According to DFT-HSE06, S on O's site next to a vacancy of Ga in β-Ga2O3 (C2/m) (on the Ga site with 4 O neighbours at a mean 1.84 Å and the O site with 3 Ga neighbours at a mean 1.87 Å, net spin 1 μB at charge +2 and 0 μB at charge +1, in a metastable form at charge +1) (remark: it has rearranged away from the named sites; one charge is never the lowest (negative U); the same atoms are lower as another defect; the host also self-traps holes; such barriers missed their lab check, and real ones can be far lower) has a Marcus capture barrier (hole capture at charge +1) of 0.38 eV.
According to DFT-HSE06, the C_O defect in ordered Hf0.5Zr0.5O2 (Pc) (on the O site with 2 Hf + 2 Zr neighbours at a mean 2.19 Å, net spin 0 μB at charge +4 and 1 μB at charge +3, in a metastable form at charge +4) (remark: it has rearranged away from the named sites; such barriers missed their lab check, and real ones can be far lower) has a Marcus capture barrier (electron capture at charge +4) of 0.47 eV.